RbAgThSe3 (Cmcm) was studied in r²SCAN+rVV10 shifted to the HSE06 gap, where its refractive index for 589 nm light polarised parallel to the a-axis equals 2.69, its refractive index n along [010] at λ = 589 nm equals 2.44 and its index of refraction along c at a wavelength of 589 nm equals 2.69.